Computed values

cubic boron monoarsenide, arsenic monovacancy (V_As), in the q = +1 charge state; PBEsol (remark: from a small supercell, whose images affect the defect strongly; a lower structure may have been missed; this charge state may not be the stable one); distance from the vacancy site to its 4 nearest B neighbors 2.21 Å